Simulation summary

According to HSE06 (partly with r2SCAN force constants) + T-matrix and Boltzmann transport, interstitial F in C (Fd-3m) (neutral, 1 unpaired electron, 1e20 defects/cm³, 300 K, relaxation-time approximation) (remark: the same calculation in r2SCAN missed its lab check; leaves out scattering by the defect's spin or reorientation; from a small supercell, whose images affect the defect strongly; rough, as an atom is too loosely held to be harmonic) has a cut-off frequency below which phonon modes account for 50% of the lattice heat conduction of 12 THz and a phonon mean free path (MFP) at which cumulative κ reaches 50% of the total of 400 nm.

At the PBE0-D3(BJ) level, the gas-phase reaction [SbBr3]2 → 2 SbBr3 (remark: not checked against measurements; the dimer is a loose pair) shows a heat of dissociation at 298 K of 31.1 kJ mol⁻¹ and an entropy of reaction at 298 K and 1 bar of 159 J/(mol K).

According to PBEsol, the band of the Si-O stretch of OH bonded to Si (mixed with the motion of the slab's own bonds; the higher in wavenumber of 2 such; one mode per cell) at the reacting site before the step O-H* + Si(nPr)Cl3 → O-Si(nPr)Cl2* + HCl on amorphous SiO2 with 4.1 OH per nm² (1.5 nm² cell) (remark: not checked against measurements; one small patch, and a learned potential made the glass; rough, from few k-points) has an infrared band strength per cell, summed over the two in-plane axes of 29 km/mol.

At the harmonic transition-state theory on RPBE//rev-vdW-DF2 level, the reaction SiBr2CH3* → CH3* + SiBr2* on Si/Ti-terminated C54-TiSi2(131) (axes a < b < c) (remark: only an estimate, as no saddle converged; a reactant or product has no intact minimum) shows a log10 k_fwd (s⁻¹) at 200 °C of -1.2, a log10 k_fwd (s⁻¹) at 300 °C of 1.3 and a log10 k_fwd (s⁻¹) at 400 °C of 3.1.

According to RPA@PBEsol//r2SCAN+rVV10, SiMe3(OMe) adsorbed on amorphous HfO2 with 6.7 OH per nm² (intact molecule, surface coverage 0.84 nm^-2) (remark: not checked against measurements; one small patch, and a learned potential made the glass) has an adsorption energy, defined as E(adsorbate/surface) − E(surface) − E(free adsorbate) of -1.00 eV.

At the HSE06 ΔSCF on r2SCAN+rVV10 geometries level, a Hf atom (bonded to 4 O, and to 2 N of the surface) of intact adsorbed Hf(OMe)4 on amorphous Si3N4 with NH2 and NH surface densities of 4.3 and 4.3 nm⁻², respectively (adsorbed at a surface density of 0.86 × 10¹⁴ per cm²) (remark: not checked against measurements; one small patch, and a learned potential made the glass; the surface is metastable, as it has a lower form; less sure for a transition metal in a compound) shows a core-level Hf 4f7/2 binding-energy shift (relative to Hf bonded to 4 O in gaseous Hf(OMe)4) of -1.15 eV.

At the r²SCAN level, Lu5Ge3C (P63/mcm) (r2SCAN-relaxed structure) shows a product of bulk resistivity and electron mean free path for current along a, with constant mean free path of 52.4 ×10⁻¹⁶ Ω m², a resistivity–mean free path product for transport along c, constant-λ approximation of 13.9 ×10⁻¹⁶ Ω m² and a ρ_0λ from the directionally averaged conductivity in the constant-mean-free-path approximation of 27.2 ×10⁻¹⁶ Ω m².

According to RPBE ΔSCF on r2SCAN+rVV10 geometries, a C atom (bonded to 3 H and C; one of 2 alike) of intact adsorbed tricarbonyl(2,3-dimethylbutadiene)ruthenium on (2×2)-O_hcp/Ru(0001) at θ_O = 0.25 (adsorbed at a surface density of 0.99 × 10¹⁴ per cm²) (remark: its lab check passed, but had no case like this; at best metastable, as a reacted form is lower; the hole is probably overscreened in this small cell) has an E_B(C 1s) (E_F = 0, calibrated to one experimental line) of 285.00 eV.

According to scalar-relativistic CCSD(T), a free pair of neutral arsenic and cesium atoms (lowest-energy electronic solution found, vs. two non-interacting atoms) (remark: not checked against measurements) has an interaction energy at a separation of 1.3 Å of 68.99 eV, an interaction energy at a separation of 1.4 Å of 47.38 eV, an interaction energy at a separation of 1.5 Å of 32.39 eV, an interaction energy at a separation of 1.6 Å of 22.02 eV, an interaction energy at a separation of 1.8 Å of 10.01 eV and an interaction energy at a separation of 2 Å of 4.430 eV.

At the r²SCAN level, Ru diffusion by exchange with a vacancy in Mo2N (I41/amd) (replacing molybdenum, with a molybdenum-site vacancy as its partner) (remark: not checked against measurements; the host's order may not be its lowest; the perfect host can distort, which makes this less sure; a lower path may be missing; activation energies built on it missed their lab check) shows an activation energy for migration within the (001) plane of 2.83 eV, an upper bound on the barrier to 3D long-range migration, E_m of 2.92 eV and an E_saddle,max (solute hops) − E_min (solute–vacancy pair) of 2.52 eV.

According to r2SCAN+rVV10//rev-vdW-DF2, the reaction 40/13 Al3Ta(s) + TaCp(CO)4(g) → 4/3 Al2O3(s) + 1.641 Al4C3(s) + 53/13 TaC(s) + 5/2 H2(g) (remark: this method missed its lab check, putting depositions too far uphill) has an electronic energy of reaction of -20.83 eV, a reaction free energy at 200 °C with each gas at 1 bar of -21.21 eV, a reaction free energy at 300 °C with each gas at 1 bar of -21.14 eV and a reaction free energy at 400 °C with each gas at 1 bar of -21.07 eV.

At the PBE0-D3(BJ)//ωB97X-D3(BJ) level, dissociative electron capture by gaseous RuOF3 to give RuOF2 + F⁻ (remark: not checked against measurements) shows an E_th (thermochemical, 0 K) of -0.15 eV.

According to HISS, a near-interface H-decorated C_Si defect in the polar-face SiO2/4H-SiC stack (d = 3.2 Å into 4H-SiC, interface 1: SiO2/Si-face 4H-SiC(0001)) (remark: one site in one model; the passivant doesn't stay bonded at the defect; not checked against measurements) has an E_bind of H (isolated-atom reference, positive = stable against loss of the atom), same charge +1 with and without the atom of 3.93 eV, an E_bind of H (isolated-atom reference, positive = stable against loss of the atom), same charge 0 with and without the atom of 2.18 eV, a binding energy of H relative to the gas-phase atom (Fermi energy at the valence-band maximum of 4H-SiC, positive if favourable) of 3.90 eV and an energy released on binding a free H atom with the Fermi level in the middle of the 4H-SiC band gap of 2.18 eV.

At the PBEsol level, ZrO2 (polar orthorhombic, Pca2_1) co-doped with Al on 12.5% and Si on 6.25% of cation sites, with charge-compensating vacancies on 3.12% of the O sublattice (fully relaxed, single Zr26Al4Si2O62 SQS) (remark: the polar phase is strongly distorted; linear only in small fields) shows a tr(ε^S)/3 (static, relative) of 29.0, a clamped static relative permittivity along a (long axis) of 21.8, a clamped static relative permittivity along b of 29.3 and an ε_c at fixed strain (static, polar axis) of 35.8.

At the r²SCAN level, wurtzite GaN with B on 12.5% of the cation sites (stress-free, one quasi-random Ga42B6N48 cell, uniform polarization reversal through the layered hexagonal structure) shows a P_s = ΔP/2 along the c axis of 140.3 μC cm⁻².

According to HSE06-D3(BJ)//r2SCAN+rVV10 with a CCSD(T) cluster correction, the reaction SiH3(g) + H* → SiH4(g) (abstraction by a radical) at a surface Si atom on H-covered 4H-SiC(0001) (surface cell area 0.98 nm²) (remark: not checked against measurements) has a binding energy before reaction (negative if bound) of -0.21 eV, an overall reaction energy, from separated reactants to separated products of -0.01 eV, a product-complex energy relative to the separated reactants (products adsorbed, not yet desorbed) of -0.15 eV and a desorption energy of the volatile product of 0.14 eV.

At the r2SCAN+rVV10 level, the etch reaction HfO2(s) + 4 CH3OH(g) → Hf(OCH3)4(g) + 2 H2O(g) of bulk HfO2 crystal (P21/c) shows an overall ΔE per removed atom of 1.90 eV.

At the PBE0-D3(BJ)//ωB97X-D3(BJ) level, gaseous Mo(HCOO)(OH)Br2 (remark: the singlet is spin-contaminated, so the true gap may be twice this) shows a singlet–triplet gap (E_S − E_T) of 36.5 kJ mol⁻¹.

At the optB88-vdW//rev-vdW-DF2 level, the reaction Ti(NH2)CpCl2* → Ti(NH2)CpCl* + Cl* on N/Ti-terminated TiN(100) (remark: this method puts whole depositions too far uphill) shows a reaction energy at infinite separation of the adsorbed species of -0.18 eV.

At the rev-vdW-DF2 level, cyclo-BBB adsorbed on Rh(211) shows a q_ads (Bader) of 0.32 e, a ΔWF on adsorption, 1.07 nm² per adsorbate of 0.07 eV and a maximum harmonic vibrational wavenumber of the adsorbate of 708 1/cm.

At the r²SCAN level, interstitial N in a stack of orthorhombic Hf0.5Zr0.5O2 between TiN(111) electrodes (1.4 Å from the outermost atomic plane of the electrode at interface 1, 6.3×10¹³ cm⁻²) (remark: one site in one model) shows a number of electrons the electrode gains from the defect, from Bader analysis of -0.94, a length of the shortest bond formed by the N atom, with Ti of 2.13 angstrom and a nitrogen Bader charge of -1.83 e.

According to r2SCAN+rVV10, a (001)-oriented SrRuO3/P4mm-PbTiO3/SrRuO3 heterostructure with SrO-terminated electrodes under short-circuit boundary conditions (25 cation planes thick, ending in TiO2, cubic perovskite SrRuO3 strained to fit the film, abrupt single-domain model, planes counted from the interface that the polarization points away from) (remark: not checked against measurements) has an average Bader charge of the cations in cation plane 13 of 2.31 e, an average Bader charge of the cations in cation plane 14 of 1.44 e, an average Bader charge of the cations in cation plane 15 of 2.31 e, an average Bader charge of the cations in cation plane 16 of 1.44 e, an average Bader charge of the cations in cation plane 17 of 2.31 e and an average Bader charge of the cations in cation plane 18 of 1.44 e.

According to ωB97M-V without VV10//ωB97X-D3(BJ), gaseous NbBr4 (name: niobium tetrabromide) (remark: not checked against measurements) has a mean static electronic polarizability volume α′ of 19.8 Å^3.

At the r2SCAN-D4//ωB97X-D3(BJ) level, electron attachment to an isolated Ta(SH)2 molecule with dissociation into neutral Ta(SH) and the SH⁻ anion (remark: not checked against measurements; a ground state's spin is unsure) shows an E_th (thermochemical, 0 K) of 1.81 eV.